According to r2SCAN-D4//ωB97X-D3(BJ), the gas-phase dissociation Si(NH2)(NMe2)2 → Si(NMe2)2 + NH2 (remark: not checked against measurements) has a bond dissociation energy at 0 K of 2.59 eV.

At the B2GP-PLYP-D3(BJ)//ωB97X-D3(BJ) level, the removal of PH3 from gaseous SiH2(PH3) to leave SiH2 (remark: not checked against measurements) shows a bond dissociation energy at 0 K of 1.03 eV.

At the B2GP-PLYP-D3(BJ)//ωB97X-D3(BJ) level, Br atom loss from gaseous MoCl2Br2 to form MoCl2Br (remark: not checked against measurements) shows a bond dissociation energy at 0 K of 3.00 eV.

At the B2GP-PLYP-D3(BJ)//ωB97X-D3(BJ) level, the gas-phase dissociation SiH3(CH2SiMe3) → SiH2(CH2SiMe3) + H (remark: not checked against measurements) shows a bond dissociation energy at 0 K of 3.80 eV.

At the r2SCAN-D4//ωB97X-D3(BJ) level, the gas-phase dissociation BH(OH) → BH + OH (remark: not checked against measurements) shows a bond dissociation energy at 0 K of 5.97 eV.

At the B2GP-PLYP-D3(BJ)//ωB97X-D3(BJ) level, Br atom loss from gaseous GeClBr to form GeCl (remark: not checked against measurements) shows a bond dissociation energy at 0 K of 3.47 eV.

At the r2SCAN-D4//ωB97X-D3(BJ) level, the gas-phase dissociation 1-C6H12 → CH3CH2CHCH2CHCH2 + H (parent molecule: 1-hexene) (remark: not checked against measurements) shows a bond dissociation energy at 0 K of 3.96 eV.

At the PBE0-D3(BJ)//ωB97X-D3(BJ) level, the gas-phase dissociation InCl(PH3) → In(PH3) + Cl (remark: not checked against measurements) shows a bond dissociation energy at 0 K of 4.41 eV.

At the r2SCAN-D4//ωB97X-D3(BJ) level, the removal of CF3 from gaseous Si(CF3)Cl3 to leave SiCl3 (remark: not checked against measurements) shows a bond dissociation energy at 0 K of 3.29 eV.

According to PBE0-D3(BJ)//ωB97X-D3(BJ), the gas-phase dissociation Cu(dmap)2 → Cu(dmap) + dmap (dmap: 1-dimethylamino-2-propoxo) (remark: not checked against measurements) has a bond dissociation energy at 0 K of 3.64 eV.

At the PBE0-D3(BJ)//ωB97X-D3(BJ) level, H atom loss from gaseous AlH3(OH2) to form AlH2(OH2) (remark: not checked against measurements) shows a bond dissociation energy at 0 K of 3.51 eV.

At the B2GP-PLYP-D3(BJ)//ωB97X-D3(BJ) level, the gas-phase dissociation RuO3F2 → RuO3F + F (remark: not checked against measurements) shows a bond dissociation energy at 0 K of 1.06 eV.